First-principles data

Compound; Functional; Remark; Thermochemical threshold E_th(0 K) [eV]
gas-phase dissociative ionization e⁻ + InH2(NEt2) → InH(NEt2) + H⁺ + 2 e⁻; B2GP-PLYP-D3(BJ)//ωB97X-D3(BJ); not checked against measurements; 16.51
the gas-phase dissociative ionization e⁻ + Ni(NH2) → Ni + NH2⁺ + 2 e⁻; PBE0-D3(BJ)//ωB97X-D3(BJ); "not checked against measurements; the double hybrid and the other functionals disagree"; 13.74